formula  symmetry  case  functional  remark  result  experiment
ZrTiCSe  R3m  -  PBEsol  without LO-TO splitting  highest Γ-point phonon frequency 564 cm^-1  -
Sr2Ti2SnO8  C2/m, no. 12  -  Hartree-Fock  doubtful: the cell is unstable against strain in DFT  Hill-averaged shear modulus G_H 58.70 GPa; Young's modulus (Voigt–Reuss–Hill average) 154.2 GPa; VRH Poisson's ratio 0.313; longitudinal sound velocity v_l (polycrystalline) 6.780 km s⁻¹; transverse sound velocity v_t of the polycrystalline aggregate 3.534 km s⁻¹; elastic Debye temperature θ_D 487.7 K  -
LaYSc2Ge2O10  C2, no. 5  -  B3PW91  doubtful: it includes the strain energy of another functional's geometry  mixing enthalpy with respect to C2/c LaScGeO5 and C2/c YScGeO5 0.444 meV per atom  -
C  Fd-3m  +3.38% shear strain between [001] and [110]  PBEsol  -  theoretical bandgap 3.89 eV  unstrained C (diamond, Fd-3m): band gap 5.48 eV (298 K)
TiSiC2  R3m, no. 160  (0001) in-plane biaxial strain of +2%  LDA  -  V/N 11.6 Å³/atom  -
Ga2NSb  Pmc21, no. 26  under an applied pressure of 6 GPa  HSEsol+SOC  -  theoretical bandgap 0.00 eV  -
Ti3MoAl2C2  P3m1, no. 156  -  HSE06  -  electronic density of states near the Fermi level (within about 0.2 eV) 0.207 states/eV per atom; Hill-averaged shear modulus G_H 136.1 GPa; Young's modulus (Voigt–Reuss–Hill average) 321.2 GPa; elastic stiffness constant C11 357.3 GPa; elastic stiffness constant C12 75.34 GPa; elastic stiffness constant C13 81.00 GPa  -
Sr4CdHgAs4  Cm, no. 8  (001) in-plane biaxial strain of -1%  r2SCAN  -  wavenumber of the lowest-lying optical phonon at the Brillouin zone centre (negative if imaginary) 47.34 cm^-1  -
Ti3MoN4  P-6m2, no. 187  -  HSE06  without LO-TO splitting  highest Γ-point phonon frequency 607 cm^-1  -
PtAgCuAl  P42/mmc, no. 131  -  SevenNet-0 (machine-learned potential)  -  wavenumber of the lowest-lying optical phonon at the Brillouin zone centre (negative if imaginary) 60.06 cm^-1  -
Hf5Ni3  P4/mmm, no. 123  -  PBEsol  -  V/N 17.0 Å³/atom  -
MgAuZn2Se4  I-42m, no. 121  -  r²SCAN+SOC  -  V/N 24.2 Å³/atom  -